First-principles data

Calculations on a pair made of a substitutional nitrogen atom and a substitutional magnesium atom in diamond (C) (charge 0, spin 1/2, about Cs symmetry, nucleus: C with 3 C at 1.48 to 1.49 Å and 1 Mg at 1.84 Å, 3.0 Å from the atom with the most spin, mean of 2 alike) with DFT-HSE06 yield a ¹³C isotropic hyperfine parameter a_iso of 15.3 MHz, a dipolar part of the ¹³C hyperfine interaction, (A∥ − A_iso)/2 of 9.86 MHz, a ∫(ρ↑ − ρ↓) dV over the atom's Voronoi cell of 0.077 electrons, a spin-up minus spin-down s occupation in the atom's PAW sphere of 0.004 electrons and a p-orbital spin population in the atom's PAW sphere of 0.051 electrons. With DFT-HSE06, we obtain for Ga on Mg's site next to a vacancy of O in MgO in Fm-3m (charge 0, spin 1/2, about C4v symmetry, nucleus: Mg with 5 O at 2.06 to 2.11 Å, 2.86 Å from the atom with the most spin, mean of 4 alike) an e²qQ/h for ²⁵Mg of 3.97 MHz, an asymmetry parameter of the electric-field-gradient (EFG) tensor of 0.14, a ∫(ρ↑ − ρ↓) dV over the atom's Voronoi cell of 0.052 electrons, a spin-up minus spin-down s occupation in the atom's PAW sphere of 0.003 electrons, a p-orbital spin population in the atom's PAW sphere of 0.003 electrons and an integrated d spin density inside the atomic PAW sphere of 0.001 electrons. With r²SCAN + one-dimensional multiphonon theory with HSE06 coupling, we obtain for a pair made of a vacant oxygen site and carbon substituting for aluminum in α-Al2O3 in R-3c (spin magnetic moments of 0 and 1 μB in charge states +3 and +2, respectively, metastable in charge state +2) (remark: it has rearranged away from the named sites; one charge is never the lowest (negative U); an unsure charge correction; the repulsion is overstated; such values missed their lab check badly, and real capture can be far faster) a direct multiphonon hole capture cross-section at room temperature, charge state +2 of 6.6e-24 cm². With r²SCAN+rVV10//rev-vdW-DF2, we obtain for SiH3SiHSiH3/TiSi(210) (Si termination, lattice parameters b < c < a) (remark: the same calculation in rev-vdW-DF2 missed its lab check; an adsorbate has partly split) an energy of formation from SiH4(g) and H2(g) of -2.46 eV. Calculations on SiH2Cl adsorbed on Si-terminated MnP-type RhSi(011) (axes b < a < c) precovered with 4.4 PF3 per nm² (supercell area of 1.58 nm²) with r²SCAN+rVV10//rev-vdW-DF2 (remark: the same calculation in rev-vdW-DF2 missed its lab check on clean surfaces) yield an energy of formation from SiH4(g), HCl(g) and H2(g) of -1.49 eV. Calculations on Al(CH3)BrCl* → AlBrCl* + CH3* on aluminum-terminated D0₂₃-phase ZrAl3(110) with RPBE//rev-vdW-DF2 yield an E_a from the adsorbed reactant of 0.37 eV and a transition-state energy relative to the gas-phase reactant of -0.78 eV. With LAK on r²SCAN geometries, we obtain for an O atom (bonded to 1 In, 1 Ga and 1 Zn; 3.55 Å from the defect) at an O vacancy (charge +2; the missing O was bonded to 1 In, 1 Ga and 2 Zn; nearest metals Ga at 2.5 Å, In at 2.6 Å, Zn at 2.6 Å, Zn at 3.4 Å and Ga at 3.5 Å) in amorphous InGaZnO_x (In/Ga/Zn molar ratio 1/2/1) (remark: such values missed their lab check; a learned potential made the glass) an electric quadrupole coupling constant C_Q of the O-17 nucleus of 4.81 MHz. Calculations on the surface reaction HCOOH(ads) → HCO(ads) + OH(ads) on CO-covered Ru(10-15) (8.9 CO per nm²) (supercell area of 1.35 nm²) with harmonic transition-state theory on RPBE//rev-vdW-DF2 (remark: the barrier may be too high, as the path starts above the reactants' lowest state; the layer rearranges into a higher form than its reference, and a lower one may exist; the search may have missed a lower arrangement of the layer; any barrier to entering the layer is left out) yield a base-10 logarithm of the reaction probability per incident gas molecule at 300 °C, if not blocked by the layer of -21.4. With transition-state theory on rev-vdW-DF2//r²SCAN+rVV10, we obtain for the reaction O-AlMeCl* + N2H4 → O-AlCl(NHNH2)* + CH4 (co-reactant's ligand exchange; following O-H* + AlMe2Cl → O-AlMeCl* + CH4; the grafted Al is bonded to one O and one OH of the surface) on (101)-oriented alpha-cristobalite SiO2 with a silanol number of 4.9 OH/nm2 (all single silanols) (cell area 1.63 nm²) (remark: r2SCAN+rVV10 missed its lab check on barriers; a lower path may exist) a common logarithm of the reaction rate in s⁻¹ per open site under 1 Torr of reactant gas at 300 °C of 0.6, a common logarithm of the reaction rate in s⁻¹ per open site under 1 Torr of reactant gas at 400 °C of 0.7, a log10(k/s⁻¹) from the adsorbed state at 100 °C of -3.8, a log10(k/s⁻¹) from the adsorbed state at 200 °C of -0.5, a log10(k/s⁻¹) from the adsorbed state at 300 °C of 1.6 and a log10(k/s⁻¹) from the adsorbed state at 400 °C of 3.1. With DFT-HSE06, we obtain for O on S's site next to interstitial H in 2H-MoS2 in P63/mmc (2H polytype, at the measured lattice, charge 0, Cs symmetry) a hydrogen–oxygen bond distance in the defect center of 0.967 Å. With B3LYP-D4/C-PCM with no outer waters, we obtain for aqueous [Ge(C4H4O6)(H2O)] (distorted trigonal pyramidal, singlet, ligand bound by 1 alcohol O and 1 carboxyl O, protonated at alcohol O and carboxyl O; ligand, in any protonation state: L-tartrate) a harmonic wavenumber of the highest-frequency mode of 3788 cm^-1. Calculations on an ordered monolayer of the phosphonic acid C7H9O3P (R-PO(OH)2 → RPO3H* + ½ H2, R = benzyl) on pristine (111) facet of Ag (3.97 molecules/nm², 2 per cell) with rev-vdW-DF2 (remark: this kind of calculation missed its lab check) yield a d_SAM (top uncoated-surface atom to top adsorbate atom, excl. H) of 7.7 Å.